DFT results

According to HSE06 (relaxed in HSE06), oxygen vacancy (V_O) in amorphous InGaZnO4 quenched at 270 K/ps (mean across sites) (remark: a learned potential made the glass; not checked against measurements; the RPA puts such levels lower in energy; some of its traps are shallow in r2SCAN, and may ionise in a larger cell) has an E_C − ε(+2/0) after any downhill hop in each charge state of -0.13 eV.